First-principles data

LaIrPoO₆ [P312]
functional: PET-MAD-S 1.6 (machine-learned potential)
shear modulus (VRH average): 39.35 GPa
Young's modulus E in the Hill approximation: 106.1 GPa
elastic tensor component C11: 208.9 GPa
elastic tensor component C12: 124.5 GPa
elastic tensor component C13: 89.93 GPa
elastic tensor component C33: 110.8 GPa

CdSiF₆ [Fm3̄m]
functional: PBEsol
shear modulus (VRH average): 25.51 GPa
Young's modulus E in the Hill approximation: 69.35 GPa
elastic tensor component C11: 180.4 GPa
elastic tensor component C12: 32.84 GPa
elastic tensor component C44: 10.11 GPa

YAlWS₆ [P312]
functional: PET-MAD-S 1.6 (machine-learned potential)
shear modulus (VRH average): 24.47 GPa
Young's modulus E in the Hill approximation: 66.52 GPa
elastic tensor component C11: 141.3 GPa
elastic tensor component C12: 72.13 GPa
elastic tensor component C13: 58.25 GPa
elastic tensor component C33: 83.53 GPa

LiPbNO [R3m]
functional: PBEsol
shear modulus (VRH average): 29.66 GPa
Young's modulus E in the Hill approximation: 77.87 GPa
elastic tensor component C11: 151.9 GPa
elastic tensor component C12: 58.83 GPa
elastic tensor component C13: 32.65 GPa
elastic tensor component C33: 96.01 GPa

Ca₃BSbO₃ [P6₃/mmc]
functional: PET-OMat-S (machine-learned potential)
shear modulus (VRH average): 36.06 GPa
Young's modulus E in the Hill approximation: 89.66 GPa
elastic tensor component C11: 134.6 GPa
elastic tensor component C12: 42.16 GPa
elastic tensor component C13: 24.46 GPa
elastic tensor component C33: 88.27 GPa

TiIrCo₂ [P4/mmm]
functional: PET-OMat-S (machine-learned potential)
shear modulus (VRH average): 119.7 GPa
Young's modulus E in the Hill approximation: 302.7 GPa
elastic tensor component C11: 324.6 GPa
elastic tensor component C12: 192.1 GPa
elastic tensor component C13: 149.2 GPa
elastic tensor component C33: 304.7 GPa

Sn₂Ge₃S₂Se₃ [R3m]
functional: PET-MAD-S 1.6 (machine-learned potential)
remark: doubtful: the cell is unstable against strain in DFT
shear modulus (VRH average): 17.32 GPa
Young's modulus E in the Hill approximation: 42.69 GPa
elastic tensor component C11: 72.96 GPa
elastic tensor component C12: 20.99 GPa
elastic tensor component C13: 22.87 GPa
elastic tensor component C33: 20.19 GPa

HfZrTaNbGe₂ [C2/c]
functional: SevenNet-l3i5 (machine-learned potential)
shear modulus (VRH average): 47.22 GPa
Young's modulus E in the Hill approximation: 127.8 GPa
highest Γ-point phonon frequency of the simulation cell: 248.3 cm⁻¹
ΔH_mix relative to Zr₂TaNbGe₂ (Immm) and Hf₂TaNbGe₂ (Immm): 0.002 meV per atom
Poisson's ratio ν_H in the Hill approximation: 0.353
polycrystalline P-wave velocity: 4.496 km/s

BeHgSi2P4 [I-4]
functional: PET-MAD-S 1.6 (machine-learned potential)
shear modulus (VRH average): 52.22 GPa
Young's modulus E in the Hill approximation: 131.0 GPa
elastic tensor component C11: 136.6 GPa
elastic tensor component C12: 64.37 GPa
elastic tensor component C13: 65.06 GPa
elastic tensor component C33: 136.8 GPa

BaAlIn₃ [I4mm]
functional: PET-OMAD-S (machine-learned potential)
shear modulus (VRH average): 17.06 GPa
Young's modulus E in the Hill approximation: 44.91 GPa
elastic tensor component C11: 53.16 GPa
elastic tensor component C12: 34.46 GPa
elastic tensor component C13: 29.63 GPa
elastic tensor component C33: 74.64 GPa

GeSiO4 [Cmmm]
functional: PBEsol
shear modulus (VRH average): 167.0 GPa
Young's modulus E in the Hill approximation: 413.4 GPa
Poisson's ratio ν_H in the Hill approximation: 0.238
polycrystalline P-wave velocity: 9.580 km/s
speed of sound (shear waves, polycrystal): 5.621 km/s

HfCuZn [Immm]
functional: PET-OMAD-S (machine-learned potential)
shear modulus (VRH average): 47.71 GPa
Young's modulus E in the Hill approximation: 126.0 GPa
Poisson's ratio ν_H in the Hill approximation: 0.321
polycrystalline P-wave velocity: 4.022 km/s
speed of sound (shear waves, polycrystal): 2.067 km/s
θ_D from elastic constants: 278.0 K

Cu2CoCrO4 [C2/m]
functional: PET-OMat-S (machine-learned potential)
shear modulus (VRH average): 58.03 GPa
Young's modulus E in the Hill approximation: 154.3 GPa
Poisson's ratio ν_H in the Hill approximation: 0.330
polycrystalline P-wave velocity: 6.264 km/s
speed of sound (shear waves, polycrystal): 3.158 km/s
θ_D from elastic constants: 477.3 K

Ru₂GeSi [Fm3̄m]
functional: MACE-MPA-0 (machine-learned potential)
shear modulus (VRH average): 97.27 GPa
Young's modulus E in the Hill approximation: 262.4 GPa
elastic tensor component C11: 487.7 GPa
elastic tensor component C12: 189.2 GPa
elastic tensor component C44: 72.56 GPa
Poisson's ratio ν_H in the Hill approximation: 0.349

InAl₅As₃P₃ [P3m1]
functional: SevenNet-l3i5 (machine-learned potential)
shear modulus (VRH average): 31.77 GPa
Young's modulus E in the Hill approximation: 82.40 GPa
elastic tensor component C11: 118.5 GPa
elastic tensor component C12: 46.66 GPa
elastic tensor component C13: 38.09 GPa
elastic tensor component C33: 126.0 GPa

Cs₂KYNb₂O₈ [P3m1]
functional: SevenNet-l3i5 (machine-learned potential)
shear modulus (VRH average): 21.55 GPa
Young's modulus E in the Hill approximation: 54.14 GPa
highest Γ-point phonon frequency of the simulation cell: 869.4 cm⁻¹
Poisson's ratio ν_H in the Hill approximation: 0.256
polycrystalline P-wave velocity: 4.016 km/s
speed of sound (shear waves, polycrystal): 2.300 km/s

LiTiPtAl [F4̄3m]
functional: PBEsol
shear modulus (VRH average): 89.33 GPa
Young's modulus E in the Hill approximation: 222.8 GPa
elastic tensor component C11: 216.3 GPa
elastic tensor component C12: 112.0 GPa
elastic tensor component C44: 128.1 GPa

Ba₂TlVO₆ [Fm3̄m]
functional: PBEsol
shear modulus (VRH average): 64.12 GPa
Young's modulus E in the Hill approximation: 166.5 GPa
elastic tensor component C11: 231.8 GPa
elastic tensor component C12: 90.54 GPa
elastic tensor component C44: 60.11 GPa

HgPb₂ICl₃ [Cm]
functional: MACE-MPA-0 (machine-learned potential)
remark: doubtful: it relaxed to a cell whose proportions differ from the given one's by over 8%
shear modulus (VRH average): 2.68 GPa
Young's modulus E in the Hill approximation: 7.04 GPa
highest Γ-point phonon frequency of the simulation cell: 178.3 cm⁻¹
ΔH_mix relative to HgPb₂Cl₄ (C2/m) and HgPb₂I₄ (C2/m): 5.228 meV per atom
Poisson's ratio ν_H in the Hill approximation: 0.311
polycrystalline P-wave velocity: 1.447 km/s

Mo₄Al₃ [I4/mmm]
functional: PET-OMat-S (machine-learned potential)
shear modulus (VRH average): 83.76 GPa
Young's modulus E in the Hill approximation: 216.3 GPa
elastic tensor component C11: 266.8 GPa
elastic tensor component C12: 129.5 GPa
elastic tensor component C13: 133.1 GPa
elastic tensor component C33: 230.4 GPa

RbSbTe2 [R3m]
functional: PET-MAD-S 1.6 (machine-learned potential)
shear modulus (VRH average): 12.87 GPa
Young's modulus E in the Hill approximation: 32.99 GPa
elastic tensor component C11: 39.50 GPa
elastic tensor component C12: 17.13 GPa
elastic tensor component C13: 17.45 GPa
elastic tensor component C33: 43.86 GPa

TaNiCuZn [F-43m]
functional: PET-OMat-S (machine-learned potential)
shear modulus (VRH average): 44.60 GPa
Young's modulus E in the Hill approximation: 122.9 GPa
elastic tensor component C11: 189.9 GPa
elastic tensor component C12: 157.3 GPa
elastic tensor component C44: 85.05 GPa
Poisson's ratio ν_H in the Hill approximation: 0.378

AgSnF₃ [P1]
functional: PBEsol
shear modulus (VRH average): 8.64 GPa
Young's modulus E in the Hill approximation: 23.90 GPa
Poisson's ratio ν_H in the Hill approximation: 0.382
polycrystalline P-wave velocity: 2.735 km/s
speed of sound (shear waves, polycrystal): 1.193 km/s

Ta₄Zr₂C₃ [P3m1]
functional: PET-OMAD-S (machine-learned potential)
shear modulus (VRH average): 82.08 GPa
Young's modulus E in the Hill approximation: 214.3 GPa
elastic tensor component C11: 348.8 GPa
elastic tensor component C12: 96.69 GPa
elastic tensor component C13: 106.2 GPa
elastic tensor component C33: 336.3 GPa